BaSnN2 [P4/nmm, No. 129] | r²SCAN | magnetization M 0.00 Bohr magnetons per atom
Hf5Tl2B8 [P-6m2] | r²SCAN | magnetization M 0.00 Bohr magnetons per atom
Mg2PdAu5Zn2Al2 [P-3m1] | r²SCAN | magnetization M 0.00 Bohr magnetons per atom
Zr2Mo3C5 [P-6m2, No. 187] | r²SCAN | magnetization M 0.00 Bohr magnetons per atom
Cu4Mg3MoO8 [R-3m, No. 166] | HSE | magnetization M 0.00 Bohr magnetons per atom
CsRu2Au2Ga4 [I4/mmm, No. 139] | r2SCAN+rVV10 | magnetization M 0.00 Bohr magnetons per atom
RbPt2Ge2 [Fmmm, No. 69] | r²SCAN | magnetization M 0.00 Bohr magnetons per atom
KV3O8 [P21/m] | r²SCAN | magnetization M 0.00 Bohr magnetons per atom